First-principles data

polar Pca2₁ phase of ZrO2 with 6.25 cat.% Ti, (111) film at 0% biaxial strain, one quasi-random Zr30Ti2O64 cell, uniform polarization reversal with the polar and spacer layers swapping roles by r2SCAN (remark: not checked against measurements) => ferroelectric switching barrier 33.9 meV per formula unit, energy of the switched state relative to the initial state, with the dopant sites unchanged 0.0 meV per formula unit, spontaneous polarization Ps (half the switched charge along c) 49.0 μC/cm2
HfO2 in space group Pca2₁ (No. 29), (101) film at -2% biaxial strain, lowest unconstrained path found for polarization reversal in 32 formula units by r2SCAN (remark: not checked against measurements; the saddle is unconfirmed; its saddle is one of uniform reversal) => ferroelectric switching barrier 31.0 meV per formula unit
6.25 cat% La-doped polar orthorhombic HfO2 (Pca21) with charge-compensating vacancies on 1.56% of the oxygen sites and dopants sequentially filling neighboring cation layers perpendicular to the c axis, stress-free, Hf30La2O63 cell, lowest unconstrained path found for polarization reversal in 32 formula units by PBEsol (remark: not checked against measurements) => ferroelectric switching barrier 43.7 meV per formula unit
vacancy-compensated, anion-doped Pca2₁ ZrO2 with N on 3.12% of anion sites and 1.56% of O sites empty, stress-free, Zr32O61N2 cell, uniform polarization reversal through the tetragonal structure by r2SCAN+rVV10 (remark: not checked against measurements) => ferroelectric switching barrier 32.2 meV per formula unit, energy of the switched state relative to the initial state, with the dopant sites unchanged 12.2 meV per formula unit, spontaneous polarization Ps (half the switched charge along c) 49.0 μC/cm2